Calculated properties

[r²SCAN] Pd3AgGe in P-1: magnetization M = 0.00 μ_B/atom
[r²SCAN] orthorhombic CoTe2 in Pnnm, no. 58: bulk modulus K = 75 GPa
[r2SCAN+rVV10] monoclinic Y2P2Se6 in P21, no. 4, no spin: crystal density = 4.81 g/cc, crystal binding energy relative to isolated atoms = 4.26 eV per atom
[r2SCAN+rVV10] triclinic ScAlZrSe5 in P-1, no. 2: crystal density = 4.67 g/cc, signed distance to the hull of all other phases (positive above) = 80 meV per atom, crystal binding energy relative to isolated atoms = 4.87 eV per atom
[r2SCAN+rVV10] Tl6Se2S in R-3, (0001) surface: surface energy γ = 0.18 J m⁻²
[r²SCAN] Nb15Al3Sn2 in R-3, (10-11) surface: surface energy γ = 2.00 J m⁻²
[r2SCAN+rVV10] Fe2AuAs in Cm: formation energy per atom = 0.01 eV per atom
[HSE06] ReN2 in Pa-3: calculated band gap = 0.97 eV
[r²SCAN] orthorhombic Na2SrSn in Pmmn, no. 59: formation energy per atom = -0.42 eV per atom
[r²SCAN] monoclinic CaCuMgVSe4 in P21/m, no. 11: crystal density = 4.84 g/cc, signed distance to the hull of all other phases (positive above) = 75 meV per atom, crystal binding energy relative to isolated atoms = 4.06 eV per atom, electronic density of states at the Fermi level N(EF) = 0.07 per eV per atom
[r2SCAN+rVV10] ZrSeF2 in P-1: atomic volume = 17.3 Å3/atom
[r2SCAN+rVV10] monoclinic TiSn2O4 in C2/m, no. 12: magnetization M = 0.00 μ_B/atom